DFT results

We ran HSE06 on r²SCAN geometries on an In atom (bonded to 5 O; 3.74 Å from the defect) at interstitial H (charge -1; as H on metal; nearest metals Zn at 1.6 Å, In at 1.9 Å, In at 2.8 Å, Ga at 3.1 Å and In at 3.4 Å) in amorphous In-Ga-Zn oxide (In:Ga:Zn = 3:2:1) (remark: such values missed their lab check, which had only other elements; a learned potential made the glass; usually not the lowest form at this charge; includes a lasting rearrangement of the glass; the sign means little, as η is near 1) and found that its C_Q(¹¹⁵In) is -148 MHz. We ran r²SCAN on HSE06 geometries on substitutional Zr on the Ga site adjacent to substitutional Li on the Ga site in β-Ga2O3 (space group C2/m, monoclinic) (charge +1, spin 1, on the Ga site with 4 O at a mean 1.84 Å and the Ga site with 6 O at a mean 2.00 Å, about C1 symmetry, nucleus: O with 1 Li at 1.95 Å and 2 Ga at 2.01 to 2.02 Å, with the most spin) (remark: in a test radical the isotropic part was over 25% off the all-electron value) and found that its ¹⁷O hyperfine coupling (A_xx + A_yy + A_zz)/3 is -49.9 MHz and its axial component of the ¹⁷O hyperfine tensor, (A∥ − A_iso)/2 is -62.8 MHz. We ran DFT-r2SCAN on an O atom (bonded to 1 In and 2 Ga; 2.57 Å from the defect) at an O vacancy (charge +2; the missing O was bonded to 2 Ga and 1 Zn; nearest metals Zn at 2.1 Å, Ga at 2.3 Å, Ga at 2.9 Å, Ga at 3.0 Å and Zn at 3.7 Å) in amorphous 1:2:1 indium-gallium-zinc oxide (remark: such values missed their lab check; a learned potential made the glass) and found that its NQCC C_Q for ¹⁷O is 5.13 MHz and its asymmetry parameter of the nuclear quadrupole interaction is 0.29. We ran r²SCAN on r²SCAN+rVV10 geometries on a surface O atom (bonded to 2 H and Al; donating an H bond to O; 0.2 Å below the adsorbate-free surface's top heavy atom) beside intact adsorbed HfCl4 on hydroxyl-covered α-Al2O3(0001) bearing 5.1 bridging and 5.1 terminal OH per nm² (coverage 0.73 per nm²) (remark: a bond of the surface opens) and found that its ground-state partial charge on O from Bader analysis is -1.43 e and its Bader charge on O in the core-hole state, including the charge of the hole is -0.90 e. When a 6-layer stack of MoS2 in AbA BcB CaC AbA BcB AbA stacking (sites lettered from the bottom, anions in capitals) is calculated with DFT (LDA) (remark: not checked against measurements), the avg. ESP at layer 2 atoms minus avg. ESP at layer 1 atoms (bottom-up numbering) is -68.9 mV, the avg. ESP at layer 3 atoms minus avg. ESP at layer 2 atoms (bottom-up numbering) is -83.3 mV, the avg. ESP at layer 4 atoms minus avg. ESP at layer 3 atoms (bottom-up numbering) is -83.2 mV, the avg. ESP at layer 5 atoms minus avg. ESP at layer 4 atoms (bottom-up numbering) is -80.6 mV and the avg. ESP at layer 6 atoms minus avg. ESP at layer 5 atoms (bottom-up numbering) is 66.3 mV. We ran DFT-r2SCAN on an O atom (neighbours Ga at 1.93 Å (which has 3 O), Zn at 1.96 Å (4 O), In at 2.13 Å (5 O), Zn at 2.25 Å (5 O); 3.06 Å from the defect) at an O vacancy (charge 0; the missing O was bonded to 2 Ga and 1 Zn; nearest metals Ga at 1.5 Å, Ga at 1.7 Å, Zn at 2.0 Å, Zn at 3.5 Å and Ga at 3.6 Å) in amorphous 1:1:2 indium-gallium-zinc oxide (remark: not checked against measurements; a learned potential made the glass; with the core hole its sign may differ) and found that its initial-state O 1s core-level binding energy shift relative to the O average in the defect-free film is 0.05 eV and its O 1s BE shift (initial state only, same atom, defective minus pristine) is -0.18 eV. We ran rev-vdW-DF2//r²SCAN+rVV10 on the etch step *HfF + HF(g) → *HfF-F + H (on 1 O), where F is shared with Hf (HF splitting its H-F bond; once the site has reacted with 1 HF) on bare amorphous HfO2 (1.19 nm² cell) (remark: not checked against measurements; one patch of a glass that a learned potential made) and found that its adsorption energy before reaction (negative if bound) is -0.49 eV and its ΔE_rxn (separated reactants → product) is -0.30 eV. We ran RPBE on r²SCAN geometries on interstitial Mg in Ti3SiC2 (space group P6_3/mmc, hexagonal) (remark: not checked against measurements; a lower, disordered structure isn't counted; it pushes an atom of Si off its site) and found that its heat of solution of Mg from bulk magnesium is 2.45 eV.